Simulation summary

Task: estimate the HSE06+D3 result for XeBr₂ (space group I4/mmm).
Answer: cell volume per atom 54.1 Å³/atom

Q: What does DFT (PBEsol) give for zinc-blende CdSe (space group F-43m) (-2.4% uniaxial strain along [111]) (remark: without LO-TO splitting)?
A: The top zone-centre optical mode is 171 1/cm.
Measurements on unstrained CdSe (zincblende, F-43m) find a zone-centre TO phonon of 169 cm⁻¹ (300 K).

Task: estimate the MGGAC result for YAl2Ga2N5 (space group R3m).
Answer: CBM effective mass 0.28 m_e

Q: What does DFT-LDA give for Y₂AlSi₂ (space group Immm)?
A: The electronic density of states near the Fermi level (within about 0.2 eV) is 0.476 states/eV per atom.